dissociation of adsorbed BHOC(CH3)(CHC(CH3)(O)) into adsorbed BOC(CH3)(CHC(CH3)(O)) and an adsorbed H atom on the (111) surface of Mo | RPBE//rev-vdW-DF2 | activation barrier from the adsorbed reactant 0.18 eV